DFT results

With PET-OMat-S+D3(BJ) (machine-learned potential), we obtain for trigonal Ca3SSe2 in P-3m1 a formation energy of -2.17 eV per atom.